| Crystal | Space group | Functional | Result | measured |
|---|---|---|---|---|
| GePo | #160 | r2SCAN+rVV10 | density 7.95 g/cm3; energy relative to competing phases 97 meV/atom; atomization energy per atom 3.17 eV per atom | - |
| Cd₅Mg₃SbN | #156 | r2SCAN meta-GGA | density 6.70 g/cm3; energy relative to competing phases 50 meV/atom; atomization energy per atom 2.11 eV per atom; density of states at the Fermi level 0.15 per eV per atom | - |
| NiNb4Te4 | Pbam | r2SCAN+rVV10 | density 6.71 g/cm3; energy relative to competing phases 11 meV/atom; atomization energy per atom 5.15 eV per atom; density of states at the Fermi level 0.62 per eV per atom | - |
| Nb5Si3 | I4/mcm | r2SCAN meta-GGA | density 7.07 g/cm3; energy relative to competing phases -61 meV/atom; atomization energy per atom 6.51 eV per atom; density of states at the Fermi level 0.37 per eV per atom | density = 7.15 g/cm³ (β, W5Si3 type) |
| Zr₄Mg₃N₇ | #65 | DFT (PBEsol) | density 5.62 g/cm3; energy relative to competing phases 1 meV/atom; density of states at the Fermi level 0.08 per eV per atom | - |
| Mo₃W₃Cs₂Te₃Se₃ | #174 | r2SCAN+rVV10 | density 7.40 g/cm3 | - |
| Be4Te3Se | P-43m | r2SCAN meta-GGA | density 4.86 g/cm3; energy relative to competing phases 29 meV/atom; atomization energy per atom 3.62 eV per atom | - |
| PtNiO₄ | #109 | r2SCAN+U | density 8.65 g/cm3; energy relative to competing phases 36 meV/atom; density of states at the Fermi level 0.37 per eV per atom | - |
| Cu2CdWO6 | Pbca | r2SCAN+U | density 6.71 g/cm3; energy relative to competing phases 67 meV/atom | - |
| AcBr2F | R3m | vdW-DF-cx | density 5.83 g/cm3; energy relative to competing phases 11 meV/atom | - |
| HgMgCa₄As₄ | #4 | r2SCAN meta-GGA | density 4.48 g/cm3; energy relative to competing phases 8 meV/atom; atomization energy per atom 3.34 eV per atom | - |
| DyCsSb₂Te₅ | #62 | r2SCAN meta-GGA | density 5.74 g/cm3; energy relative to competing phases 5 meV/atom | - |
| pseudobrookite-type TiSc₂O₅ | - | r2SCAN meta-GGA | density 3.62 g/cm3; energy relative to competing phases 8 meV/atom; atomization energy per atom 7.01 eV per atom | - |
| CuK₅O₄ | #2 | r2SCAN+U | density 2.68 g/cm3; energy relative to competing phases 42 meV/atom | - |
| YScSe2 | R3m | r2SCAN meta-GGA | density 5.43 g/cm3; energy relative to competing phases 11 meV/atom; atomization energy per atom 5.21 eV per atom; density of states at the Fermi level 0.25 per eV per atom | - |
| TcNb₉Hf₂ | #12 | r2SCAN meta-GGA | density 9.80 g/cm3; energy relative to competing phases 20 meV/atom; atomization energy per atom 6.48 eV per atom; density of states at the Fermi level 1.20 per eV per atom | - |
| Ir₃La₅ | #82 | r2SCAN meta-GGA | density 9.24 g/cm3; energy relative to competing phases -11 meV/atom; atomization energy per atom 5.86 eV per atom; density of states at the Fermi level 0.60 per eV per atom | - |
| HfTiNb2 | F-43m | DFT (PBEsol) | density 9.45 g/cm3; energy relative to competing phases 87 meV/atom; density of states at the Fermi level 1.89 per eV per atom | - |
| baddeleyite-type NbON | - | r2SCAN+rVV10 | density 6.39 g/cm3; energy relative to competing phases -77 meV/atom; atomization energy per atom 6.86 eV per atom | - |
| Mn₂CoKO₆ | #162 | r2SCAN+U | density 3.77 g/cm3; energy relative to competing phases -55 meV/atom | - |
| AlAuTi | #107 | r2SCAN meta-GGA | density 9.31 g/cm3; energy relative to competing phases 94 meV/atom; atomization energy per atom 4.36 eV per atom; density of states at the Fermi level 0.49 per eV per atom | - |
| Mn₄NiN₅ | #87 | r2SCAN meta-GGA | density 6.40 g/cm3; energy relative to competing phases 51 meV/atom; atomization energy per atom 4.57 eV per atom; density of states at the Fermi level 0.19 per eV per atom | - |
| ordered Sn₀.₅Ge₀.₅S | #160 | r2SCAN meta-GGA | density 3.85 g/cm3; energy relative to competing phases 125 meV/atom; atomization energy per atom 3.54 eV per atom | - |
| Zn₂KSb₂ | #139 | r2SCAN meta-GGA | density 4.95 g/cm3; energy relative to competing phases 12 meV/atom; atomization energy per atom 2.11 eV per atom; density of states at the Fermi level 0.20 per eV per atom | - |
| Zn2GaAl | P4/mmm | r2SCAN meta-GGA | density 6.10 g/cm3; energy relative to competing phases 72 meV/atom; atomization energy per atom 2.27 eV per atom; density of states at the Fermi level 0.29 per eV per atom | - |
| 3R-CaSi₂ | - | rev-vdW-DF2 | density 2.40 g/cm3; energy relative to competing phases -16 meV/atom; density of states at the Fermi level 0.24 per eV per atom | CaSi2 (C12, R-3m): density = 2.5 g/cm³ |
| Be₃P₂ | #132 | r2SCAN meta-GGA | density 2.24 g/cm3; atomization energy per atom 3.92 eV per atom | Be3P2 (cubic, Ia-3): density = 2.24 g/cm³ (298 K) |
| V₃Mn₂F₁₀ | #12 | r2SCAN+U | density 3.91 g/cm3 | - |
| SrPo₂O₈B₂ | #166 | r2SCAN+rVV10 | density 6.95 g/cm3; energy relative to competing phases 117 meV/atom; atomization energy per atom 5.23 eV per atom | - |
| MoMg₃As₂S₂ | #194 | r2SCAN meta-GGA | density 4.47 g/cm3; energy relative to competing phases 42 meV/atom; atomization energy per atom 3.85 eV per atom | - |
| PdBa₂Rb₆ | #164 | r2SCAN+rVV10 | density 2.28 g/cm3; energy relative to competing phases 24 meV/atom; atomization energy per atom 1.66 eV per atom; density of states at the Fermi level 0.72 per eV per atom | - |
| Al₂ZnSiN₄ | #31 | r2SCAN meta-GGA | density 4.08 g/cm3; energy relative to competing phases -6 meV/atom; atomization energy per atom 5.36 eV per atom | - |